crystal, space group, system, functional, remark, ΔE_f [eV per atom]
Hf₂VCN₂, Immm, -, DFT-LDA, doubtful: it includes the strain energy of another functional's geometry, -1.7
GeHf₂N₄, Pm, -, PET-MAD-S 1.6 (machine-learned potential), -, -1.2
PtHgIn, P3m1, P3m1 order with 67% unlike pairs, LAK, doubtful: it includes the strain energy of another functional's geometry, -0.1
SnGeSi₁₄, P-4m2, -, PW91, doubtful: it includes the strain energy of another functional's geometry, 0.0